Computed values

We ran rev-vdW-DF2 on MoO(OH)* → Mo(OH)* + O* on the Mo/N-terminated β-Mo$_2$N(001) surface (remark: this method missed its lab check) and found that its barrier height from the adsorbed reactant to the transition state is 1.93 eV.

We ran transition-state theory on r2SCAN+rVV10 on the reaction [C4H10O3P]* + Ru(tmm)(CO)3 → [C4H10O3P]Ru(tmm)(CO)2* + CO (Ru(tmm)(CO)3 = tricarbonyl(trimethylenemethane)ruthenium) at a full inhibitor layer of butylphosphonic acid (bound by BuPO3H2 → PC4H10O3* + ½ H2; 5.9 per nm²) on Mo(110) (clean surface) (1.54 nm² surface unit cell, gas-phase pressure of 10 Pa) (remark: not checked against measurements; from a constrained structure, not a true saddle; the final products' energy is unknown; with estimated vibrations) and found that its log10 of net reaction events per site per second at 150 °C, disregarding competing reactions is -88.0, its log10 of net reaction events per site per second at 250 °C, disregarding competing reactions is -71.8 and its log10 of net reaction events per site per second at 350 °C, disregarding competing reactions is -60.7.

We ran HSE06 on r2SCAN geometries on an O atom (neighbours Ga at 1.87 Å (which has 3 O), Ga at 1.87 Å (4 O), Zn at 1.93 Å (4 O); 3.17 Å from the defect) at an O vacancy (charge +1; the missing O was bonded to 1 In, 1 Ga and 1 Zn; nearest metals Ga at 1.9 Å, Zn at 2.5 Å, In at 2.6 Å, In at 3.1 Å and Ga at 3.4 Å) in amorphous indium gallium zinc oxide with an atomic ratio of In:Ga:Zn = 3:2:1 (remark: not checked against measurements; a learned potential made the glass; it may ionize in a larger cell; this form is never the stable one in HSE06) and found that its contact hyperfine parameter for O-17 is -58.4 MHz, its smallest-magnitude principal value of the ¹⁷O hyperfine tensor is -49.4 MHz, its principal ¹⁷O hyperfine coupling constant of intermediate magnitude is -49.8 MHz and its principal ¹⁷O hyperfine coupling constant of largest magnitude is -75.8 MHz.

When a complex of a substitutional Se atom and a substitutional Se atom in diamond cubic silicon (Fd$\bar{3}$m) (net spin moment: 1 μB for charge +1, 0 μB for charge 0) is calculated with DD-r2SCAN (remark: such values missed their lab check), the vertical photoluminescence energy for electron capture at charge +1 is 0.18 eV, the Franck-Condon photoionization energy for electron release from charge 0 is 0.21 eV, the E$_{em}$ for hole capture at q = 0 (vertical, if radiative) is 0.93 eV and the vertical hole photoionization energy of the defect in charge state +1 is 0.97 eV.

When Hf$_3$P$_2$ (Pnma) (crystal structure from r²SCAN, cell edges b, c, a in order of increasing length) is calculated with r2SCAN with spin–orbit coupling + Boltzmann transport with a constant mean free path (remark: the same calculation in r2SCAN missed its lab check), the apparent carrier density 1/(e·abs(⟨R$_H$⟩)) at 295 K is 0.452 ×10²² cm⁻³ and the μ$_H$(295 K) per nm of mean free path is 4.34 cm²/Vs.

When a Ga atom (neighbours O at 1.82, 1.84, 1.86 and 1.86 Å; nearest metal In at 2.95 Å; 3.3 Å from the defect) at an O vacancy holding one H (charge 0; as H on metal; the missing O was bonded to 2 In and 1 Ga; nearest metals Ga at 1.6 Å, In at 2.3 Å, In at 3.2 Å, Ga at 3.3 Å and In at 3.6 Å) in amorphous InGaZnO$_4$ with a low mass density of 4.75 g cm⁻³ is calculated with HSE06 on r2SCAN geometries (remark: not checked against measurements; a learned potential made the glass; this method's Ga and In couplings were 30 to 70% too small in two measured radicals; the isotropic part lacks core polarization; this form is never the stable one in HSE06), the a$_{iso}$ for ⁶⁹Ga is 76.4 MHz, the smallest-magnitude ⁶⁹Ga A-tensor principal value is 71.2 MHz, the intermediate-magnitude principal value of the ⁶⁹Ga hyperfine tensor is 71.5 MHz and the principal value of A(⁶⁹Ga) with the largest magnitude is 86.4 MHz.

We ran HSE06 on substitutional P on the Al site in sapphire (alumina) (charge +1, spin 1/2, about C3 symmetry, nucleus: P with 3 O at 1.64 Å, part of the defect and with the most spin) (remark: this charge is never the stable one) and found that its atomic spin population (Voronoi partitioning) is 0.470 electrons, its local s-channel spin population (PAW-sphere projection) is 0.262 electrons, its N$_p$↑ − N$_p$↓ in the atom's PAW sphere is 0.198 electrons and its N$_d$↑ − N$_d$↓ in the atom's PAW sphere is 0.005 electrons.

When the tetragonal (P42/nmc) phase of ZrO$_2$ with cation-site Nb on 3.12% of cation sites and anion-site N on 1.56% of anion sites (fully relaxed, single Zr$_{31}$NbO$_{63}$N SQS) is calculated with LDA (remark: not checked against measurements), the ⟨ε$_∞$⟩ is 5.70.

We ran scalar-relativistic r2SCAN on the Te + Cs system (two neutral atoms in free space) (best candidate found for the electronic ground state) and found that its highest occupied orbital eigenvalue ε$_H$ at 2.4 Å is -3.93 eV, its highest occupied orbital eigenvalue ε$_H$ at 2.6 Å is -4.36 eV and its highest occupied orbital eigenvalue ε$_H$ at 2.8 Å is -4.12 eV.

When CHNH(ads) → CH(ads) + NH(ads) on TaSi$_2$(10$\bar{1}$2) with Si termination is calculated with rev-vdW-DF2 (remark: this method missed its lab check), the barrier height from the adsorbed reactant to the transition state is 0.56 eV.

When CHNH$_2$* dissociation to CNH$_2$* + H* at the (111) surface of copper is calculated with r2SCAN+rVV10//rev-vdW-DF2 (remark: the same calculation in rev-vdW-DF2 missed its lab check), the barrier height from the adsorbed reactant to the transition state is 0.70 eV.

We ran LDA on TiO$_2$ in its rutile form ((001) film strained to 50% of the lattice mismatch with RuO$_2$, space group P42/mnm, ideal rutile axes with a ≤ b) (remark: the same calculation in r2SCAN+rVV10 missed its lab check; r2SCAN+rVV10 missed a lab check of how strain shifts anatase's soft mode; undoped rutile TiO2 comes out much too soft) and found that its a-axis soft-mode frequency is 147 cm⁻¹, its soft-mode frequency (E ∥ b) is 147 cm⁻¹, its ω$_{soft}$ (E ∥ c) is 146 cm⁻¹, its relative weight of the soft mode in the phonon part of the permittivity (E ∥ a) is 0.95, its fraction of the b-axis ionic permittivity due to the soft mode is 0.95 and its soft-mode dielectric strength normalised to the sum over all polar phonons (E ∥ c) is 1.